When HCHO adsorbed on Ir(111) precovered with 2.9 CH2CHCH2 per nm² (1.03 nm² cell) is calculated with rev-vdW-DF2, the shortest interfacial C–Ir bond, adsorbate C to surface Ir is 2.13 angstrom, the shortest interfacial O–Ir bond, adsorbate O to surface Ir is 2.02 angstrom, the carbon–hydrogen bond length in the adsorbate is 1.11 angstrom and the carbon–oxygen bond length in the adsorbate is 1.40 angstrom.